Computed values

## reduced-density amorphous InGaZnO4 (ρ = 4.75 g cm⁻³), O atom (neighbours Ga at 1.90 Å (which has 4 O), In at 2.13 Å (5 O), In at 2.23 Å (6 O), In at 2.43 Å (6 O)), quench 8, defect-free, rearranged to lower energy, 1 eV broadening, energies calibrated to expt. ZnO peak
r²SCAN with half a core hole results
remark: not checked against measurements; a learned potential made the glass
oxygen K-edge photoabsorption cross section at peak 1 of 3: 1.17 Mb
O K-edge absorption cross section at the 2nd of 3 peaks: 0.72 Mb
absolute height of the 3rd of 3 oxygen K-edge absorption peaks: 0.54 Mb